DFT results

When Ti(NMe2)4 adsorbed on fluorinated rutile SnO2(110), with 4.7 terminal F and 4.7 bridging F per nm² (undissociated, 0.78 molecules/nm²) is calculated with r2SCAN+rVV10 (remark: the gap nearly closes, so it's sensitive to the cell and method; at best metastable, as a reacted form is lower in r2SCAN+rVV10), the d_min(Ti_ads-F_surf) is 2.10 angstrom, the largest adsorption-induced change in Ti-N bond length is 0.122 angstrom and the largest adsorption-induced change in C-N bond length is -0.010 angstrom.